DFT results

According to r2SCAN, an In atom (bonded to 5 O; to 6 O without the defect; 2.41 Å from the defect) at an O vacancy (charge 0; the missing O was bonded to 1 In, 1 Ga and 1 Zn; nearest metals Ga at 1.7 Å, Zn at 1.8 Å, In at 2.4 Å, Zn at 3.2 Å and In at 3.4 Å) in amorphous form of InGaZnO₄ (remark: such values missed their lab check, which had only other elements; a learned potential made the glass) has a quadrupole coupling constant C_Q of ¹¹⁵In of -152 MHz and an electric-field-gradient (EFG) asymmetry η of 0.60.